Calculated properties

r2SCAN+rVV10 run on Sr-Zn compound SrZn₂ (space group No. 191), Ga substitutional on Zn, 1 in every 24 substituted finished: energy of substitution = -0.55 eV
r2SCAN run on L21 Co₂FeAl, Li substitutional on Fe, 1 in every 8 substituted finished: density of states N(E) averaged over approximately EF ± 0.4 eV = 0.582 states/eV per atom, spin polarisation near the Fermi level = -30.04 %, total magnetic moment per cell = 34.96 Bohr magnetons, maximum spin magnetic moment on a single atom = 2.939 Bohr magnetons
PET-OMAD-S (machine-learned potential) run on In₂S₃ (indium sulphide) (space group No. 167), (10-10) facet, 3.8 Å thick layer finished: surface formation energy = 0.23 J m-2
HISS run on Y-Mn-Sn compound Y₆MnSn₂ (space group No. 189), (10-10) facet, 14.0 Å thick layer finished: computed Eg = 0.00 eV
rev-vdW-DF2 run on PbClI (space group No. 156) finished: cell volume per atom = 36.3 Å3/atom
r2SCAN+D3(BJ)-ATM run on Ta-W compound Ta₈W (space group No. 139), neutral N interstitial defect, supercell size: 27 atoms finished: density of states N(E) averaged over approximately EF ± 0.4 eV = 0.969 states/eV per atom
B3PW91 run on La2YLuO6 (space group R3) finished: computed largest eigenvalue gap in the neighborhood of the Fermi level = 5.881 eV, computed E_LUMO − E_HOMO = 5.881 eV
HSE06 run on Hf₆MnVN₂ (hafnium manganese vanadium nitride) (space group No. 38) finished: computed Eg = 0.00 eV
r2SCAN+SOC run on Sc₈Bi₃AsTe₄ (space group No. 166), S substitutional on Te (site 1 of 2), 1 in every 8 substituted finished: density of states N(E) averaged over approximately EF ± 0.4 eV = 0.540 states/eV per atom
HSE06 run on MgHfO₃ (magnesium hafnate) (space group No. 148), (10-11) facet, 8.7 Å thick layer finished: average nearest-neighbor distance ⟨dNN⟩ = 1.964 Å, film thickness measured between the outermost atomic centers = 8.060 Å, smallest interatomic separation = 1.881 Å
PBEsol run on Ag₄SnSe₅ (silver tin selenide) (space group No. 87) finished: lowest ω_opt(Γ) (< 0 if imaginary) = 55.55 1/cm
PBEsol run on Ag-Cu-Al compound AgCuAl₄ (space group No. 156), neutral Al-on-Cu antisite defect, supercell size: 24 atoms finished: density of states N(E) averaged over approximately EF ± 0.4 eV = 0.304 states/eV per atom
PBEsol run on KSnF₃ (potassium trifluorostannate(II)) (space group No. 148), (10-11) facet, 5.3 Å thick layer finished: ionisation energy = 5.22 eV
HSE06 run on TaW4Mo4 (space group I4/mmm) finished: computed Eg = 0.00 eV
PBEsol run on SrTcO₃ (strontium technetium oxide) (space group No. 12), (001) facet, 12.3 Å thick layer finished: computed Eg = 0.00 eV
TM run on ordered Ga₀.₁₂₅Al₀.₈₇₅As₀.₅Sb₀.₅ (space group No. 160), S substitutional on Sb (site 2 of 4), 1 in every 12 substituted (remark: doubtful: it includes the strain energy of another functional's geometry) finished: energy of substitution = -0.19 eV